Task: estimate the r2SCAN+rVV10 result for an indium atom occupying a lead lattice site (In_Pb) in BaC₂F₂O₆Pb₂ [R3̄m, No. 166] (site fraction 1/8) (remark: doubtful: the result may have an error that comes from the set-up or the analysis).
Answer: largest single-site spin moment (m_max) 0.179 μ_B

Q: What does MS0 give for Al₂CoO₈Te [Cmmm, No. 65]?
A: The largest single-site spin moment (m_max) is 0.578 μ_B.